First-principles data

We ran DFT (LDA) on MoSeTe [Cm, #8] and found that its m_h* (harmonic average over directions) is 1.346 m0. When In5GaN6 [Pmm2] is calculated with DFT-PBE, the cell parameter a is 3.503 Å, the lattice parameter b is 10.56 Å and the unit-cell parameter c is 4.964 Å. When a neutral vacancy on the Co sublattice (V_{Co}) (next to 8 Al, 1 Co and 1 Rh) in Al10Co3PtRh [Pm, #6] (pure-element reservoirs, 30-atom supercell) is calculated with DFT-PBEsol, the defect formation enthalpy ΔH_f is 1.94 eV. When IrTiSi [Pnma, #62] is calculated with DFT-PBEsol, the formation energy from the elements is -1.05 eV per atom. We ran DFT (r2SCAN) on SnSi2Ge3(100) surface [I-4m2, #119] (8.1 Å layer with hydrogen surface passivation) and found that its slab thickness between the outermost non-H nuclei is 6.217 Å and its d_min (non-H atoms only) is 2.382 Å. When ZnTe(10-10) surface [P6_422, #181] (t_film = 6.2 Å) is calculated with DFT-PBEsol, the calculated electronic band gap is 0.95 eV. In the lab, bulk ZnTe (sphalerite, F-43m) shows a band gap of 2.25 eV (at Γ). When corundum-type Ga2O3(10-11) surface (t_film = 8.4 Å) is calculated with HSE06@PBE, the calculated electronic band gap is 3.39 eV. Measurements on bulk Ga2O3 (α, corundum, R-3c) find a band gap of 5.1 eV. When P incorporated on the Te sublattice (P_{Te}) (site 2 of 4) in a sheet of BiSbSeTe2 (1 out of 8) is calculated with PET-OMat-S (machine-learned potential), the substitution energy is 1.15 eV. We ran r2SCAN+rVV10 on neutral Si on the S site (Si_{S}) (next to 2 Si) in SnSiS4 [P-4m2, #115] (24-atom simulation cell) and found that its calculated width of the largest electronic gap close to E_F is 0.554 eV and its calculated ε(lowest unoccupied) − ε(highest occupied) is 0.554 eV. When a 2D form of tetradymite-type Sb2SeTe2 (2 monolayers) is calculated with PBEsol+D3, the E_vac − E_CBM is 4.46 eV. We ran DFT (LDA) on wurtzite SiGe(11-20) surface [P6_3mc, #186] (7.8 Å layer with hydrogen surface passivation) (remark: doubtful: it includes the strain energy of another functional's geometry) and found that its excess energy per unit surface area vs. the bulk and free H2 molecules is 0.205 J m-2. We ran DFT-PBE on PbSi9 [R3m] and found that its formation energy from the elements is 0.16 eV per atom.